Calculated properties

Compound; Space group; System; Theory; Remark; Result
gas-phase dissociative electron attachment e⁻ + WO2(NEt2)2 → WO2(NEt2) + NEt2⁻; -; -; PBE0-D3(BJ)//ωB97X-D3(BJ); not checked against measurements; thermodynamic energy threshold E_thr at 0 K 3.22 eV
a 6-atom Nb cluster on monolayer WS2; -; lowest heaped or upright form; r2SCAN+rVV10; -; "minimum Nb-Nb interatomic distance in the cluster 2.56 Å; minimum distance to surface S atoms 2.43 Å; total Bader charge of the cluster 2.12 e; Hirshfeld net spin population N↑ − N↓ of the cluster 1.8 μB; metal–support adhesion energy of the whole cluster, with the free cluster held in its adsorbed shape (positive if bound) 6.63 eV"
α-Al₂O₃; -; Co_Al center, charge -2, spin 1, about C3 symmetry, nucleus: Al with 6 O at 1.80 to 2.08 Å, 2.72 Å from the atom with the most spin, mean of 3 alike; HSE06 hybrid DFT; the isotropic part lacks core polarization; "isotropic hyperfine parameter a for ²⁷Al -0.96 MHz; ²⁷Al anisotropic hyperfine constant b (A∥ = a + 2b) 0.92 MHz"
gas-phase dissociation VCp(OH) → VCp + OH; -; -; CCSD(T)//ωB97X-D3(BJ); not checked against measurements; BDE at 0 K 5.54 eV
gas-phase dissociation YCp2(SH) → YCp(SH) + Cp; -; -; ωB97M-V//ωB97X-D3(BJ); not checked against measurements; BDE at 0 K 4.73 eV
rhombohedral YOF; R-3m; Nb on Y's site, in the growth that favours it most, with chemical potentials relative to the elements of 0 eV for Nb and -3.25 eV for Y; r2SCAN with HSE06 band edges; not checked against measurements; "charge-state +2 formation energy (EF at the VB maximum) -6.28 eV; charge-state +1 formation energy (EF at the VB maximum) -2.46 eV; charge-state 0 formation energy (EF at the VB maximum) 1.80 eV; charge-state -1 formation energy (EF at the VB maximum) 7.95 eV; charge-state -2 formation energy (EF at the VB maximum) 14.04 eV; charge-state -3 formation energy (EF at the VB maximum) 20.35 eV"
a 4-atom Mg cluster on Si(100)-(2×1), with one H on each dimer atom; -; lowest form found, unreacted with the surface; rev-vdW-DF2; "the same calculation in r2SCAN+rVV10 missed its lab check; rests on an intact structure that is metastable against reacting with the surface"; "formation energy per atom with respect to bulk metal 0.97 eV; Eb/n relative to isolated gas-phase atoms (positive = bound) 0.40 eV; reaction energy for dissociation into adsorbed fragments of 2 and 2 atoms 0.21 eV"
rutile SnO₂; P4₂/mnm; Os_Sn center, net spin 0 μB at charge +2 and 1 μB at charge +1, in a metastable form at charge +1; HSE06 hybrid DFT; "a lower electronic state was found; such values missed their lab check"; free-to-bound emission linewidth at 0 K (electron capture in charge state +2) 0.49 eV
the transition state of the gas-phase protolysis SiH(CH3)3 + HBr → SiBr(CH3)3 + H2; -; singlet path; ωB97X-D3(BJ); -; "absolute frequency of the imaginary mode 525 cm⁻¹; Si–H distance for the extra bond between the two reactants 1.86 Å; Si-H MBO (additional reactant–reactant bond) 0.21; Hirshfeld partial charge summed over the first reactant's atoms 0.32 e"
amorphous In-Zn oxide (In:Zn = 1:3); -; "Zn atom (bonded to 4 O; 3.37 Å from the defect) at an O vacancy holding one H (charge -1; as H on metal; the missing O was bonded to 3 In and 1 Zn; nearest metals Zn at 1.8 Å, In at 1.9 Å, Zn at 2.0 Å, In at 2.8 Å and In at 3.7 Å)"; HSE06 on r2SCAN geometries; "such values missed their lab check; a learned potential made the glass; it may ionize in a larger cell; metals trap two of the electrons, and in HSE06 such forms are almost never as stable as charge +1; includes a lasting rearrangement of the glass"; ⁶⁷Zn quadrupole coupling constant (C_Q) -34.5 MHz
gaseous Y(NCO)3; -; name: tris(isocyanato)yttrium; ωB97X-D3(BJ); -; "charge on the Y atom from Hirshfeld population analysis (HPA) 1.16 e; Hirshfeld charge on each isocyanato ligand -0.39 e"
bare, distorted (100) surface of cubic TaN; -; C atom (bonded to 3 C) of intact adsorbed Ru(EtCp)2, coverage 0.65 per nm²; RPBE ΔSCF on r2SCAN+rVV10 geometries; "its lab check passed, but had no case like this; the thin slab distorts; the surface is metastable, as it has a lower form; a lower magnetic state wasn't used; partly dissociated, with a bond stretched by over 18%; the slab is probably too thin, so it may be 0.4 eV off; a bond of the surface opens"; C 1s binding energy (referenced to the Fermi level, calibrated to one measured line) 284.13 eV
PtAl₂; Fm3̄m; iodine trapped by the aluminum vacancy, I next to 4 Pt and 6 Al; PBEsol on rescaled r2SCAN geometries; "not checked against measurements; the lowest interstitial has a host atom off its site, which may take a high barrier to reach; in the undisturbed crystal it would dissolve less, bind to vacancies much more strongly and perhaps move faster"; "binding energy Eb between the vacancy and the I interstitial (zero-point vibrations omitted, positive if binding is favourable) 1.69 eV; I–vacancy binding energy (relative to interstitial I, positive for attraction, with r2SCAN ZPE correction) 1.68 eV"
wurtzite AlN; P6₃mc; B_Al–Mg_Al center, charge 0, spin 1/2, about Cs symmetry, nucleus: N with 4 Al at 1.88 to 1.89 Å, 2.9 Å from the atom with the most spin, mean of 2 alike; r2SCAN on HSE06 geometries; -; "¹⁴N NQCC -0.17 MHz; net unpaired spin inside the atomic Voronoi polyhedron 0.043 electrons"
loss of one F atom from adsorbed TiF₃ to the Si/Ti-terminated Ti₅Si₃(0001) surface, leaving TiF₂* and F*; -; -; harmonic transition-state theory on RPBE//rev-vdW-DF2; the program warned about an electronic state; "log10 kf(200 °C) in s⁻¹ 7.2; log10 kf(300 °C) in s⁻¹ 8.2; log10 kf(400 °C) in s⁻¹ 8.9; 300 °C reverse rate constant per site at unit coverages, log10(k/s⁻¹) 6.2"
amorphous ternary oxide containing indium and gallium in a mole ratio of 2 to 1; -; "O atom (bonded to 4 In; 3.92 Å from the defect) at interstitial H (charge +1; as a hydroxyl; nearest metals In at 2.5 Å, In at 2.6 Å, In at 2.8 Å, Ga at 2.8 Å and In at 3.1 Å)"; HSE06 on r2SCAN geometries; "such values missed their lab check; a learned potential made the glass"; ¹⁷O C_Q 2.25 MHz